Computed values

compound & system & functional & remark & energy per unit length of a shear soliton (FK model) [eV/nm] & tensile domain wall energy γ_DW from the Frenkel-Kontorova model [eV/nm] & tensile soliton width (Frenkel-Kontorova model) [nm] \\
\hline
MoSSe homobilayer with atomic sequence Se-Mo-S-S-Mo-Se from the bottom, on the sliding pathway from AbA BcB to AbA CaC & biaxial strain ε = -2%, site order: bottom to top, uppercase = anion & rev-vdW-DF2 & not checked against measurements; sensitive to the choice of valence shells & 1.012 & 1.614 & 6.34 \\
bilayer of BiTeCl (Te-Bi-Cl from the bottom) on BiTeCl (Cl-Bi-Te from the bottom) sliding from AcB CaB to AcB AbC stacking & stacking sequence read from the bottom up, capital letters denote anions & rev-vdW-DF2 & not checked against measurements; sensitive to the choice of valence shells & 0.557 & 0.908 & 4.24 \\
parallel bilayer MoSi₂N₄ sliding AbBcBbA BcCaCcB → AbBcBbA CaAbAaC (sites lettered from the bottom, anions in capitals) & P_⊥ = 4 GPa, sites bottom → top, anions uppercase & DFT (LDA) & not checked against measurements & 2.266 & 3.834 & 8.28 \\